First-principles data

We ran r²SCAN on Tl2Cu2S3 (space group Pnma) and found that its b-axis hole mass m_h,b is 0.52 m₀, its hole effective mass along the c axis is 24 m₀ and its hole mass along the a-axis is 29 m₀.
When InIr4Te8 (space group F-43m) is calculated with r²SCAN+rVV10, the normalized first moment of the occupied Te 5s projected density of states about E_F is -11.64 eV, the Te 5p electron count per atom (filled states) is 4.1 and the normalized first moment of the occupied Te 5p projected density of states about E_F is -3.41 eV.